DFT results

Pr5Si2O8(SeO3)3F (P-1, #2), vacancy on the O sublattice, Wyckoff 2i, x = 0.35, y = 0.69, z = 0.32, growth conditions giving the defect its lowest formation energy by r²SCAN with HSE06 band edges (remark: further charges may be stable) -> formation energy with Fermi level in mid gap 2.78 eV